Simulation summary

According to G0W0+BSE, MgSc2SiO6 (#146) has an E_b (lowest direct exciton) of 0.879 eV, an energy of the lowest optically active exciton of 7.076 eV and a BSE refractive index at 589 nm of 1.939.

At the mBEEF level, CdZnSeTe (#156) (biaxially strained by -1.5% in the (0001) plane) shows a mean atomic volume of 28.6 A^3/atom.

At the MACE-MPA-0 (machine-learned potential) level, In6Sb3Te2Se (#12) shows a shear modulus (VRH average) of 21.05 GPa, a VRH Young's modulus of 54.90 GPa, an isotropic Poisson ratio (VRH) of 0.304, a longitudinal acoustic velocity (polycrystalline average) of 3.346 km s⁻¹, a polycrystalline transverse sound velocity of 1.776 km s⁻¹ and a θ_D^el of 192.8 K.

According to AM05, TaCu5Al4 (P4/mmm) (on the lattice of TaRu5Al4) has a DOS within ~0.2 eV of E_F of 0.272 states/eV per atom.

According to r2SCAN meta-GGA, SrGa6 (#123) has a lattice constant a of 4.333 Å, a lattice parameter c of 7.772 Å, a mass density of 5.757 g/cm3 and a mean nearest-neighbour (NN) spacing of 2.599 Å.

At the M08-SO level, ordered Zn0.5Hg0.5Te (#156) shows a calculated band gap E_g of 2.15 eV.

According to BLYP, Pd2In3 (#164) (uniaxially strained by -2.4% along [0001]) has a mean atomic volume of 22.7 A^3/atom.

At the DFT-LDA level, Li2PbGeS4 (#121) shows an E_f of -0.92 eV per atom.

According to MEAM (force field), V5Pd (#65) (-2.25% strain along [001], no Poisson relaxation) (remark: doubtful: it relaxed to a cell whose proportions differ from the given one's by over 8%) has a minimum optical phonon frequency ω_min at the Γ point (imaginary modes negative) of 140.7 cm⁻¹.

At the TM level, B5P3AsSb (#160) (remark: doubtful: it includes the strain energy of another functional's geometry) shows an E_f of -0.07 eV per atom.

According to DFT-LDA, BaSrTlTaO6 (#216) has an average high-frequency dielectric constant of 5.135, a directionally averaged long-wavelength refractive index of 2.266 and an optical anisotropy Δn (n_e − n_o) of 0.000.

At the DFT-LDA level, CaGa3 (#221) (remark: without LO-TO splitting) shows a highest-frequency Γ mode without LO–TO splitting of 237 cm⁻¹.

At the PET-MAD-S 1.6 (machine-learned potential) level, Cd3Hg2S4Te (#44) (remark: without LO-TO splitting) shows a highest-frequency Γ mode without LO–TO splitting of 265 cm⁻¹.

According to r2SCAN+D4, SrCu2SiS3Se (P1) (+0.8% biaxial strain in the (001) plane) has an average high-frequency dielectric constant of 5.960 and a directionally averaged long-wavelength refractive index of 2.441.

According to HSE06 hybrid DFT, Cs2Na3LiP2 (#6) has a mean bond length at the P site for 6-fold coordination of 2.856 Å.

According to rVV10, CaAgSeCl (#166) has a direction-averaged hole mass m_h (harmonic mean) of 0.698 m_e, a shear modulus (VRH average) of 15.74 GPa, a VRH Young's modulus of 41.21 GPa, an elastic tensor component C11 of 70.34 GPa and an elastic tensor component C12 of 36.91 GPa.

According to r2SCAN meta-GGA, Ca2Al2In (#71) (keeping the Ca2Zn2In lattice) has a calculated band gap E_g of 0.00 eV.

According to r2SCAN meta-GGA, L10 FePt has a minimum optical phonon frequency ω_min at the Γ point (imaginary modes negative) of 161.4 cm⁻¹.

At the DFT (PBEsol) level, Sc2RuMg (#123) (external pressure of 1.5 GPa) shows a mean atomic volume of 19.3 A^3/atom.

According to WC, LaAu2Ge2 (#139) has a mean atomic volume of 20.6 A^3/atom.

At the GFN1-xTB (tight binding) level, ordered Sn0.25Ge0.75 (#160) (biaxially strained by +0.5% in the (0001) plane) shows an E_strained − E_unstrained of 0.459 meV/atom and an average in-plane normal stress (+ tensile, − compressive) of 0.567 GPa.

According to TASK, SrAl2C2 (#164) has a m_e* of 0.35 m_e.

At the r2SCAN meta-GGA level, ordered Sc0.25Al0.75N (#38) shows a longest center-to-vertex distance in the N coordination polyhedron of 2.062 Å.

At the HSE06 hybrid DFT level, TaNb2TiC4 (#156) shows an E_f of -0.26 eV per atom.

According to HSE06 hybrid DFT, K4Sr4AsPBi2 (#107) has a calculated direct gap E_g,dir of 1.284 eV.

According to DFT (PBEsol), Hf3TaCN3 (#25) (remark: without LO-TO splitting) has a highest-frequency Γ mode without LO–TO splitting of 646 cm⁻¹.

At the rMS-RPBEl level, Co2PtNi (I4/mmm) (-2% biaxial strain in the (100) plane) shows a DOS within ~0.2 eV of E_F of 0.791 states/eV per atom, a ⟨v_F⟩ of 3.799 10⁵ m/s, an electron spin polarization in an energy window around E_F of -60.74 % and a highest spin moment of any atom of 1.977 Bohr magnetons.

According to DFT (PBEsol), ZrGe2O6 (#162) has an E_f of -2.35 eV per atom.

At the LAK level, GaBNP (P3m1) (-3.6% biaxial strain in the (0001) plane) shows a direction-averaged hole mass m_h (harmonic mean) of 0.374 m_e, an E_strained − E_unstrained of 45.00 meV/atom and an average in-plane normal stress (+ tensile, − compressive) of -17.71 GPa.

At the DFT-LDA level, AgInSnTe4 (I-4) shows an E_f of -0.16 eV per atom.

According to HSE06 hybrid DFT, ScHfNbO6 (#163) has a calculated band gap E_g of 4.69 eV.

According to HSE06 hybrid DFT, ScTi2N2 (#71) has a DOS within ~0.2 eV of E_F of 0.394 states/eV per atom.